First-principles data

1. Nb$_2$CO [R-3m]: MACE-MPA-0 (machine-learned potential) formation energy -1.23 eV/atom
2. Ba$_4$BiSb [P4/mmm], (2,2) superlattice: PET-OMAD-S (machine-learned potential) formation energy -0.83 eV/atom
3. NbWTa$_2$S$_3$Te$_3$Se$_2$ [P3m1], (2,2) superlattice: rVV10 formation energy -0.60 eV/atom
4. Hf3Zr3C2N2 [R3], 1 + 1 superlattice: GGA-PBE formation energy -1.15 eV/atom
5. Mo$_2$Ni$_2$Cu$_2$AlIr [Pmmm], (2,2) superlattice: GGA-PBEsol formation energy 0.03 eV/atom
6. rhombohedral NiSe: PET-OMat-S (machine-learned potential) formation energy -0.27 eV/atom [measured: NiSe (phase not stated): formation enthalpy -14.1 kcal/mol (298 K)]
7. MoVS$_2$Se$_2$ [P3m1]: LAK (remark: doubtful: it includes the strain energy of another functional's geometry) formation energy -0.80 eV/atom
8. Pb$_2$Sn$_2$S$_2$TeSe [Pc], (2,2) superlattice: PET-OMat-S (machine-learned potential) formation energy -0.44 eV/atom
9. MoN [P6$_3$/mmc]: GGA-PBE formation energy -0.39 eV/atom [measured: MoN (phase not stated): formation enthalpy -70 kJ/mol]
10. ZrTiWN$_3$ [P3m1]: RPBE (remark: doubtful: it includes the strain energy of another functional's geometry) formation energy -1.08 eV/atom
11. GaAlBiSb [P3m1], (2,2) superlattice: PET-OMat-S (machine-learned potential) formation energy -0.02 eV/atom
12. CuNiMnIn [P4/mmm], (2,2) superlattice: LDA (remark: doubtful: it includes the strain energy of another functional's geometry) formation energy 0.10 eV/atom
13. Cd2AsCl [P3m1]: GGA-PBE formation energy -0.41 eV/atom
14. BaSrMoWO$_6$ [P4mm], (1,1) superlattice: GGA-PBE (remark: doubtful: it includes the strain energy of another functional's geometry) formation energy -2.36 eV/atom
15. CoNiGeSi [Pm]: PET-OMat-S (machine-learned potential) formation energy -0.38 eV/atom
16. HfSnGeSiO$_8$ [Cmmm], (2,2) superlattice: r²SCAN formation energy -2.53 eV/atom